{"formula": "In2UCl4F2", "sg": "C2/m", "xc": "r²SCAN+rVV10", "electric field gradient (EFG) Vzz at indium nuclei [×10²¹ V/m²]": -1.46, "(Vxx − Vyy)/Vzz at the In site": 0.48, "absolute value of eQV_zz/h at the indium nucleus [MHz]": 27.3, "highest-frequency In NQR line [MHz]": 4.47, "electric field gradient (EFG) Vzz at chlorine nuclei [×10²¹ V/m²]": -4.48, "(Vxx − Vyy)/Vzz at the Cl site": 0.70}
{"formula": "Nd5Fe2B6", "sg": "R-3m", "xc": "r2SCAN", "electric field gradient (EFG) Vzz at iron nuclei [×10²¹ V/m²]": 5.25, "(Vxx − Vyy)/Vzz at the Fe site": 0.16, "electric field gradient (EFG) Vzz at boron nuclei [×10²¹ V/m²]": 0.49, "(Vxx − Vyy)/Vzz at the B site": 0.03, "absolute value of eQV_zz/h at the boron nucleus [MHz]": 0.477, "highest-frequency B NQR line [MHz]": 0.239}
{"formula": "tundrite Na2Ce2TiSiO6(CO3)2", "xc": "r²SCAN+U", "average Bader charge of Na [e]": 0.90, "average Bader charge of Ce [e]": 2.25, "average Bader charge of Ti [e]": 2.41, "average Bader charge of Si [e]": 3.30, "average Bader charge of C [e]": 2.36, "average Bader charge of O [e]": -1.39}
{"formula": "Na2GdYO4", "sg": "I-4m2", "xc": "r2SCAN", "average spin moment per Gd atom including induced moments [μB]": 7}